Calculated properties

LAK on r2SCAN geometries gives an H atom (of a hydroxyl; nearest O at 0.982 and 1.76 Å; its O has Ga at 1.86 Å (which has 5 O), In at 2.26 Å (6 O)) at interstitial H (charge +1; as a hydroxyl; nearest metals Ga at 2.3 Å, Ga at 2.5 Å, Ga at 2.7 Å, In at 2.9 Å and In at 3.1 Å) in indium gallium oxide (amorphous, 1 In per 5 Ga) (remark: such values missed their lab check, which had only other elements; a learned potential made the glass) a ²H quadrupole coupling constant C_Q of 0.236 MHz and an EFG asymmetry parameter η of 0.03.

HSE06 on r2SCAN geometries predicts that an In atom (bonded to 5 O; 3.90 Å from the defect) at interstitial H (charge +1; as a hydroxyl; nearest metals In at 2.5 Å, In at 2.6 Å, In at 2.7 Å, In at 2.8 Å and In at 3.2 Å) in amorphous In-Zn oxide (In:Zn = 5:1) (remark: such values missed their lab check, which had only other elements; a learned potential made the glass) has a ¹¹⁵In quadrupolar coupling constant C_Q of -184 MHz.

r²SCAN gives an O atom (bonded to 3 Ga; 3.61 Å from the defect) at interstitial H (charge +1; as a hydroxyl; nearest metals Ga at 2.4 Å, Ga at 2.4 Å, Ga at 2.7 Å, In at 3.1 Å and Ga at 3.1 Å) in amorphous InGaZnO_x (In/Ga/Zn molar ratio 1/4/1) (remark: such values missed their lab check; a learned potential made the glass; the sign means little, as η is near 1) a ¹⁷O C_Q of 3.33 MHz and an EFG asymmetry parameter η of 0.96.

HSE predicts that the boron-carbon pair (B_Si–C_i) in elemental silicon (net magnetization 0 μB (q = +1), 1 μB (q = 0)) (remark: one vibration describes it poorly; such barriers missed their lab check, and real ones can be far lower) has a classical hole capture barrier at charge 0 from the configuration coordinate diagram of 0.00 eV.

HSE06 on r2SCAN geometries gives P63mc InN containing 2.0×10²¹ cm⁻³ of Si_In substitutional defects (6.25% of In sites) (periodic charge-neutral doping, pristine r2SCAN lattice constants, SOC not included) (remark: not checked against measurements) a doping-induced valence band edge shift (aligned at the host cores) of -0.048 eV, a valence-band-edge spectral weight after doping of 78 %, a Si character at the top of the valence band of 0.2 %, an energy shift of the bottom of the conduction band on doping, with the cores of the host atoms lined up of -0.276 eV, a CBM spectral weight of 94 % and a CBM weight on Si of 3.1 %.

r2SCAN+rVV10 gives polar orthorhombic (Pca21) ZrO2 with Al on 6.25% of the cation sites and compensating vacancies on 1.56% of the O sites, with the dopants filling adjacent cation planes in turn, normal to the polar phase's c axis (stress-free, Zr30Al2O63 cell) (remark: not checked against measurements) a mean electronic dielectric constant of 4.93.

HISS predicts that Mg on Ga's site with added H near the interface of Al2O3 on Al0.25Ga0.75N(0001) (3.5 Å from the Al2O3/Ga-face Al0.25Ga0.75N(0001) interface (interface 1), on the Al0.25Ga0.75N side) (remark: one site in one model; its depth differs with its charge; not checked against measurements) has a detachment energy of hydrogen as a free atom, with the charge state staying at 0 of 3.98 eV, a H binding energy Eb (free-atom reference, EF at the Al0.25Ga0.75N VBM, positive = bound) of 3.43 eV, a BE w.r.t. free H atom (positive = bound, midgap EF in Al0.25Ga0.75N) of 2.64 eV and an energy released on binding a free H atom with the Fermi level at the bottom of the Al0.25Ga0.75N conduction band of 0.34 eV.

harmonic transition-state theory on rev-vdW-DF2 gives the Si2H6* → SiH3SiH2* + H* step on Si-terminated NiSi2(111) at a CO precoverage of 7.8 nm⁻² (A = 1.15 nm²) (remark: this method missed its lab check on clean surfaces' barriers; the surface itself rearranges; the layer rearranges into a lower form than its reference; the layer has a lower arrangement that the search missed; counts from the reactant's rearranged layer; the top may be too high, as its layer is in a higher form than the reactant's; the layer is metastable; only an estimate, as no saddle converged) a decadic logarithm of the forward rate coefficient in s⁻¹ at 200 °C of 6.1, a decadic logarithm of the forward rate coefficient in s⁻¹ at 300 °C of 7.1 and a decadic logarithm of the forward rate coefficient in s⁻¹ at 400 °C of 7.8.